Simulation summary

According to SevenNet-l3i5 (machine-learned potential), Pt substituting for Ni (site 1 of 2) in Ni6CuGe [P-6m2] (1 in 18) has a substitution energy of -0.16 eV.

At the SOGGA level, Au substituting for Cd (site 1 of 2) in CdHg2Te3 [Pm] (1 in 4) shows a substitution energy of 1.04 eV.

According to PET-OMat-S+D3(BJ) (machine-learned potential), Si substituting for N (6-fold site) in ZnHfN2 [P3m1] (1 in 18) has a substitution energy of 4.50 eV.

At the rVV10 level, Sb_Se (next to 1 Mo and 2 Ti) in Mo3TiSe3Te5 [P1] (site fraction 1/6) (remark: doubtful: it relaxed to a cell whose proportions differ from the given one's by over 8%) shows a substitution energy of 1.99 eV.

According to optB88-vdW, Bi_Sn (site 2 of 3) in Sn3Ge4Se2Te5 [Cm] (site fraction 1/9) (remark: doubtful: it includes the strain energy of another functional's geometry) has a substitution energy of 0.75 eV.

At the LDA level, Bi_Cu in L12 Cu3Pd (site fraction 1/24) (remark: doubtful: it includes the strain energy of another functional's geometry) shows a substitution energy of 0.77 eV.

At the PBEsol level, Sr substituting for Pb in NaAuPbTe2 [P-1] (1 in 6) shows a substitution energy of -2.69 eV.

At the GAM level, Au substituting for Sn in Ta3Sn [Pm-3n] (1 in 8) shows a substitution energy of 1.38 eV.